First-principles data

TaNbO4 in R3m | rVV10 | formation energy from the elements: -2.41 eV/atom
Au3PSe4 in Pmn21 | PET-MAD-S 1.6 (machine-learned potential) | formation energy from the elements: -0.01 eV/atom
Hg5Se4Te in P3m1 | PET-OMAD-S (machine-learned potential) | formation energy from the elements: -0.18 eV/atom
Ti2Se3Te in P3m1 | rev-vdW-DF2 | formation energy from the elements: -0.92 eV/atom
Ga5Al2Sb7 in I-4m2 | DFT-HSE06 | formation energy from the elements: -0.26 eV/atom
Hf4Te5S3 in Cm | rVV10 | formation energy from the elements: -1.09 eV/atom
Nb3S4Se2 in P3m1 | r2SCAN+D3(BJ) | formation energy from the elements: -1.16 eV/atom
MoPtGa in Cmmm | OFR2 (remark: doubtful: it includes the strain energy of another functional's geometry) | formation energy from the elements: -0.22 eV/atom
Li2SiSe2S in Cmc21 | DFT-HSE06 | formation energy from the elements: -1.04 eV/atom
Sc4PSe3 in I4/mmm | AM05 | formation energy from the elements: -1.71 eV/atom
KCo2S2 in I4/mmm | DFT-r2SCAN | formation energy from the elements: -0.76 eV/atom
Ca3SeTe2 in P-3m1 | rSCAN (remark: doubtful: it includes the strain energy of another functional's geometry) | formation energy from the elements: -2.01 eV/atom
V2Al in I4/mmm | PET-OMat-S (machine-learned potential) | formation energy from the elements: -0.19 eV/atom
Lu3NbO7 in Pnma | mBEEF (remark: doubtful: it includes the strain energy of another functional's geometry) | formation energy from the elements: -3.56 eV/atom
Zr4HfVN6 in C2/m | PET-OMat-S (machine-learned potential) | formation energy from the elements: -1.40 eV/atom
AuSi2 in Pbca | DFT-r2SCAN | formation energy from the elements: 0.12 eV/atom
Al7P2N3Sb2 in Cm | OFR2 (remark: doubtful: it includes the strain energy of another functional's geometry) | formation energy from the elements: -0.58 eV/atom
MgAgCl3 in R-3 | PET-OMAD-S (machine-learned potential) | formation energy from the elements: -1.30 eV/atom
Ti4Ir2Si3Ge in Amm2 | N12 | formation energy from the elements: -1.04 eV/atom
In2CAt2 in P-3m1 | rev-vdW-DF2 | formation energy from the elements: 0.35 eV/atom
Hf3Sc3CoSb2 in P-62m | DFT-HSE06 | formation energy from the elements: -0.56 eV/atom
Cd2Be4Se3Te3 in P3m1 | MS-B86bl | formation energy from the elements: -0.47 eV/atom
InBi4Se7 in P-3m1 | DFT-HSE06 (remark: doubtful: it includes the strain energy of another functional's geometry) | formation energy from the elements: -0.37 eV/atom
Cu2MoI6 in R-3 | r2SCAN+rVV10 | formation energy from the elements: -0.48 eV/atom